Calculated properties

Formula & Space group & Theory & Remark & Formation energy per atom [eV atom⁻¹] \\
\hline
HfNbTi₂O₈ & Pmmm, No. 47 & MACE-MPA-0 (machine-learned potential) & - & -3.14 \\
TiMoTe₄ & P-6m2, No. 187 & GGA-PBE & doubtful: it includes the strain energy of another functional's geometry & -0.39 \\
SrPbSn₂O₆ & Amm2, No. 38 & GGA-PBEsol & - & -1.95 \\
Zr₅AlSiC₃ & R3m, No. 160 & GGA-PBEsol & - & -0.83 \\
TiSi5C6 & P3m1 & SCAN & doubtful: it includes the strain energy of another functional's geometry & -0.28 \\
GaAlNSb & R3m, No. 160 & rev-vdW-DF2 & - & -0.16 \\
Hf₂VCN₂ & P3m1, No. 156 & TPSS & doubtful: it includes the strain energy of another functional's geometry & -1.37 \\
Sr3Mg2Ni8Sn & C2/m & GGA-PBE & - & -0.08 \\